First-principles data

| formula | symmetry | functional | result |
|---|---|---|---|
| orthorhombic Fe3CoB3 | Pmc2_1 | DFT (r2SCAN) | density 7.22 g/cm³; energy above competing phases 22 meV/atom; cohesive energy 5.57 eV/atom; states at Fermi level 0.39 per eV per atom |
| orthorhombic ZrAsP | Pnma | r2SCAN+rVV10 | volume 18.0 Å³ per atom |